Calculations on YAuSTe (R-3m) (on the lattice of LaAuSTe) with rVV10 yield a mean nearest-neighbour (NN) spacing of 2.773 Å and an average Y-site bond length (4 nearest neighbors) of 2.835 Å. Calculations on ordered Si0.5Ge0.5 (P-3m1) ((0001) in-plane biaxial strain of +1.5%, no out-of-plane cell relaxation) with hybrid DFT (HSE06) yield a mean nearest-neighbour (NN) spacing of 2.416 Å, a shortest bond length from Ge to its first coordination sphere of 2.425 Å and a longest Ge bond length in the first coordination shell of 2.446 Å. With DFT (r2SCAN), we obtain for Y2ZnSi (Amm2) (constrained to the Y2ZnAl lattice) a mean nearest-neighbour (NN) spacing of 2.889 Å and an average Si-site bond length (2 nearest neighbors) of 2.753 Å. Calculations on AgInSn2 (P4/mmm) (+2.25% shear deformation between [100] and [001]) with DFT (r2SCAN) yield a mean nearest-neighbour (NN) spacing of 3.099 Å, a shortest bond length from Ag to its first coordination sphere of 3.031 Å and a longest Ag bond length in the first coordination shell of 3.304 Å.